crystal, case, functional, remark, result
additional N atom in a-Al₆₀Ti₄₀, "average over simulation cells, zero-point energy not included", PBEsol on rescaled r2SCAN geometries, not checked against measurements; for H in metallic glasses such barriers are mostly above the measured ones; a learned potential made the glass, energy barrier to permeation per permeating atom measured from gas-phase N₂ -1.11 eV; activation energy for diffusion Q_d 2.00 eV
additional He atom in a-Ti₃₅Si₂₂N₄₃, "in one cell, at the highest saddle of the easiest endless path, with nearby atoms N 1.99, Ti 1.99, N 2.03, Ti 2.30, Ti 2.43 Å away, without zero-point energy", RPBE on rescaled r2SCAN geometries, not checked against measurements; for H in metallic glasses such barriers are mostly above the measured ones; a learned potential made the glass, permeation activation energy per atom relative to He gas 2.76 eV
additional Ar atom in a-TiSi, "in one cell, at the highest saddle of the easiest endless path, with nearby atoms Ti 2.31, Ti 2.33, Ti 2.38, Ti 2.52, Ti 2.92 Å away, without zero-point energy", RPBE on rescaled r2SCAN geometries, not checked against measurements; for H in metallic glasses such barriers are mostly above the measured ones; a learned potential made the glass, permeation activation energy per atom relative to Ar gas 7.90 eV
an extra H atom in amorphous Ru37Ta37N26, "mean over cells, without zero-point energy", RPBE on rescaled r2SCAN geometries, not checked against measurements; for H in metallic glasses such barriers are mostly above the measured ones; a learned potential made the glass, energy barrier to permeation per permeating atom measured from gas-phase H₂ 0.57 eV; activation energy for diffusion Q_d 0.71 eV
additional S atom in a-WN, "single configuration, highest saddle point along the easiest infinite (percolating) pathway, N/W/W/W neighbours at 1.62/2.19/2.19/2.73 Å, no zero-point correction", r²SCAN, not checked against measurements; for H in metallic glasses such barriers are mostly above the measured ones; a learned potential made the glass, "permeation activation energy (per atom, referenced to gas-phase triplet S₂) 4.73 eV; activation energy for diffusion Q_d 5.59 eV"